Computed values

[GFN1-xTB (tight binding)] orthorhombic Ti3MoC2N2 in Cmmm: G_Hill = 111.4 GPa, E_VRH = 287.2 GPa, Poisson's ratio (Voigt–Reuss–Hill average) = 0.289, polycrystalline P-wave velocity = 7.697 km s⁻¹, aggregate shear-wave velocity V_S = 4.191 km s⁻¹, Debye temperature from elastic constants = 656.2 K
[PET-OMAD-S (machine-learned potential)] tetragonal BaCaMg in P4/nmm: G_Hill = 8.93 GPa, E_VRH = 22.22 GPa, single-crystal elastic constant C11 = 23.00 GPa, single-crystal elastic constant C12 = 9.57 GPa, single-crystal elastic constant C13 = 11.84 GPa, single-crystal elastic constant C33 = 18.11 GPa